HfSiO4 on Si(001), O atom (bonded to 2 Si at 1.64 to 1.65 Å with an angle of 141°; 4.1 Å from the defect's centre; 0.1 Å into the Si from the interface) at a Si dangling bond (backed by three Si) (charge 0; spin moment 1 μB; 0.7 Å into the Si from the interface) in a stack; PBEsol ΔSCF on HSE06 geometries (remark: atoms' shifts narrowly missed their lab check; one small model of the interface); ΔEB^initial(O 1s) vs. the same atom without the defect: 0.01 eV; final-state component of the O 1s CLS vs. the same atom in the defect-free cell: 0.00 eV